Computed values

1. V₅SiC₂ [I4/mcm, No. 140], dilute limit of Li doping: DFT-r2SCAN solution enthalpy ΔH_sol of lithium 1.44 eV, Li dissolution enthalpy under solute-saturated conditions 1.44 eV, volume change per Li solute atom -1.4 Å3
2. MnSiF₆ [R3̄, No. 148]: r2SCAN+U crystal elongation from the Wulff construction 1.08, Wulff shape flatness 1, relative area of the most exposed facet family in the Wulff construction 99 %, average surface energy of the equilibrium crystal shape 0.41 J/m2, formation energy of a 5 nm nanoparticle -3.239 eV/atom, Wulff shape sphericity Ψ 0.808
3. HfTaN₂ [Pbcm, No. 57], point defect Seᵢ: DFT-r2SCAN (remark: with one N atom pushed out of its site, with the framework broken) E_bind (single Se interstitial) -7.23 eV
4. Na₂CdGe₂Se₆ [Cc, No. 9], point defect Mnᵢ: r2SCAN+rVV10 (remark: with the framework broken) E_bind (single Mn interstitial) 0.08 eV